Computed values

crystal  space group  system  theory  remark  ²⁹Si isotropic hyperfine coupling constant [MHz]  anisotropic HF interaction constant b for ²⁹Si (defined by A∥ = a + 2b) [MHz]
diamond cubic Si  Fd-3m  Ge on Si's site next to Se on Si's site, charge +1, spin 1/2, about C3v symmetry, nucleus: Si with 3 Si at 2.34 to 2.35 Å and 1 Se at 2.51 Å, 4.21 Å from the atom with the most spin, mean of 3 alike  PBEsol on HSE06 geometries  probably depends on the cell's size; the isotropic part lacks core polarization  -13.5  -9.51
3C-CSi  -  Si-site Sc (ScSi), 3C polytype, charge 0, spin 1/2, about C3v symmetry, nucleus: Si with 4 C at 1.84 to 1.90 Å, 3.86 Å from the atom with the most spin, mean of 6 alike  DD-PBE0 on HSE06 geometries  the isotropic part lacks core polarization  0.88  -0.24
zinc-blende Si<sub>0.5</sub>Ge<sub>0.5</sub>  F-43m, No. 216  Si-site S (SSi), an ordered alloy, charge +1, spin 1/2, about Td symmetry, nucleus: Si with 4 Ge at 2.40 to 2.41 Å, 5.97 Å from the atom with the most spin, mean of 12 alike  HSE06  the isotropic part lacks core polarization  -13.1  -0.62
N<sub>2</sub>OSi<sub>2</sub>  Cmc2<sub>1</sub>, No. 36  P–B complex (PSi–BSi), charge -1, spin 1/2, about C1 symmetry, nucleus: Si with 1 O at 1.63 Å and 3 N at 1.71 to 1.74 Å, 3.16 Å from the atom with the most spin  DD-PBE0 on HSE06 geometries  this charge is never the stable one; the isotropic part lacks core polarization  -58.8  -3.56
zircon-type HfO<sub>4</sub>Si  -  Hf-site Cu (CuHf), charge +1, spin 2, about C1 symmetry, nucleus: Si with 4 O at 1.60 to 1.71 Å, 4.11 Å from the atom with the most spin  HSE06  a lower, rearranged state exists; the isotropic part lacks core polarization  7.36  -0.36